First-principles data

Crystal	Space group	System	Theory	Remark	Density of electronic states g(E) within roughly 0.4 eV on either side of the Fermi level [states/eV per atom]
Zr$_{2}$NbPt$_{9}$	No. 123	-	HSE03	doubtful: the average over energy may be far from the value at the Fermi level itself, and can even change the other way	0.548
Sc2CuSi3	Fmmm	Zn substituting for Cu, 1 in 6	PBEsol	-	0.331